Computed values

Within r²SCAN, CaCuCmO3Cl (space group P4/nmm) is found to have an unsigned on-site spin magnetic moment (Cu, w/ SOC) of 0.48 Bohr magnetons and a size of the spin moment μ_S per curium atom with spin-orbit interaction included of 6.14 Bohr magnetons.
Within r²SCAN, Cs3RbRe2O8 (space group C2/m) is found to have an unsigned on-site spin magnetic moment (Re, w/ SOC) of 0.28 Bohr magnetons.
Within r²SCAN+rVV10, CmHAt2 (space group P6_3/mmc) is found to have a size of the spin moment μ_S per curium atom with spin-orbit interaction included of 6.26 Bohr magnetons.
Within r²SCAN+rVV10, Na2PuZrTe4 (space group P2/m) is found to have an unsigned on-site spin magnetic moment (Pu, w/ SOC) of 4.85 Bohr magnetons and an unsigned on-site spin magnetic moment (Zr, w/ SOC) of 0.51 Bohr magnetons.
Within r²SCAN+U, KPuO4 (space group C2/c) is found to have an unsigned on-site spin magnetic moment (Pu, w/ SOC) of 0.92 Bohr magnetons.
Within r²SCAN, Sc6BTe5 (space group C2/m) is found to have an unsigned on-site spin magnetic moment (Sc, w/ SOC) of 0.19 Bohr magnetons.
Within r²SCAN+U, Ra2NiF6 (space group I4/mmm) is found to have an unsigned on-site spin magnetic moment (Ni, w/ SOC) of 1.72 Bohr magnetons.
half-Heusler MnIrSb (space group F-43m) was studied in r²SCAN, where its unsigned on-site spin magnetic moment (Mn, w/ SOC) equals 3.79 Bohr magnetons, its unsigned on-site spin magnetic moment (Ir, w/ SOC) equals 0.17 Bohr magnetons and its total spin moment M_spin with spin–orbit coupling (SOC) equals 3.43 μB per formula unit.
AgUBr6 (space group C2) was studied in r²SCAN+rVV10, where its unsigned on-site spin magnetic moment (U, w/ SOC) equals 1.11 Bohr magnetons.
Within r²SCAN, Hf3Zn7Al2 (space group R-3m) is found to have an unsigned on-site spin magnetic moment (Hf, w/ SOC) of 0.19 Bohr magnetons and a total spin moment M_spin with spin–orbit coupling (SOC) of 0.24 μB per formula unit.
RbMnPuO6 (space group P312) was studied in r²SCAN+U, where its unsigned on-site spin magnetic moment (Mn, w/ SOC) equals 2.58 Bohr magnetons, its unsigned on-site spin magnetic moment (Pu, w/ SOC) equals 1.24 Bohr magnetons and its total spin moment M_spin with spin–orbit coupling (SOC) equals 3.95 μB per formula unit.
WMnPt2 (space group P4/mmm) was studied in r²SCAN, where its unsigned on-site spin magnetic moment (Mn, w/ SOC) equals 4.01 Bohr magnetons.